Simulation summary

crystal  space group  case  method  remark  result
Tl2WOF5  No. 107  -  PBEsol  -  theoretical band gap 0.00 eV
CaTeF6  C2/m  -  HSE06+BSE  -  binding energy of the lowest direct exciton 1.753 eV; energy of the lowest bright exciton 4.010 eV; onset of strong absorption (10 per μm) 3.844 eV; reflectance at 589 nm 5.950 %; refractive index at 589 nm 1.645
ordered La2PtPdAs1.5P0.5  No. 5  -1% biaxial strain in the (001) plane  r2SCAN  -  volume 21.9 Å³ per atom
Ni3Zn3Ga2  Pmmm  -  PBEsol  -  lattice constant a 3.777 Å; lattice constant b 3.816 Å; lattice constant c 6.807 Å; density 8.659 g/cm³; mean distance to the nearest neighbour 2.509 Å
SnTe3  No. 129  -  MACE-MPA-0 (machine-learned potential)  -  volume 32.6 Å³ per atom
FeSc2Mg  No. 123  +2% biaxial strain in the (001) plane, other dimensions held  LDA  -  density of states within about 0.2 eV of the Fermi level 0.519 states/eV per atom; energy relative to the unstrained cell 8.802 meV/atom; mean in-plane stress, positive in tension 3.716 GPa
manganese metal (Mn)  No. 225  at 10 GPa  LDA  -  density of states within about 0.2 eV of the Fermi level 1.343 states/eV per atom; mean Fermi velocity 4.409 10⁵ m/s; enthalpy relative to the P63/mmc structure 23.12 meV/atom
AlGaSTeSe  No. 1  -0.5% biaxial strain in the (100) plane  r2SCAN  -  hole mass (harmonic mean over directions) 0.678 m_e; median energy of the optical transitions 5.514 eV; energy relative to the unstrained cell 0.400 meV/atom; mean in-plane stress, positive in tension -0.406 GPa
V2CuSe4  No. 12  -  PET-OMat-S (machine-learned potential)  without LO-TO splitting  highest zone-center phonon 312 cm⁻¹
Cu2Mg2Ca3P4  No. 164  -  MACE-MPA-0+D3(BJ) (machine-learned potential)  -  volume 18.8 Å³ per atom
NiPdPt2Co2  No. 99  -1.5% biaxial strain in the (001) plane  LDA  -  magnetic moment 0.87 μB per atom
As  Pm-3m  -  r²SCAN+rVV10  -  density of states within about 0.2 eV of the Fermi level 0.397 states/eV per atom; mean Fermi velocity 16.82 10⁵ m/s
ordered VSnS1.5Se2.5  No. 156  no spin  MGGAC  -  density of states within about 0.4 eV of the Fermi level 0.555 states/eV per atom
Yb2NiPdSb2  P-4m2  -  PBEsol  doubtful: the cells may be in different spin or electronic states, so their differences needn't come from the stated change  shear modulus (Hill average) 40.18 GPa; Young's modulus (Hill average) 104.4 GPa; elastic constant C11 135.9 GPa; elastic constant C12 65.17 GPa; elastic constant C13 56.84 GPa; elastic constant C33 147.2 GPa
NiIrMnCr  No. 47  -  HSE06  not the ground state; doubtful  density of states within about 0.2 eV of the Fermi level 0.537 states/eV per atom; mean Fermi velocity 4.985 10⁵ m/s
Ga2Pt4TiMg  No. 38  -  r2SCAN  -  density of states within about 0.2 eV of the Fermi level 0.432 states/eV per atom